DFT results

Calculations on the band of the Si-O stretch of OH bonded to Si (the lower in wavenumber of 2 such; 2 modes per cell) at the reacting site after the step O-H* + SiMe3(OEt) → O-SiMe2(OEt)* + CH4 on amorphous SiO2 with 4.1 OH per nm² (1.5 nm² cell) with PBEsol (remark: one small patch, and a learned potential made the glass; the product may have lower forms) yield an average length of the stretching bonds of 1.632 Å.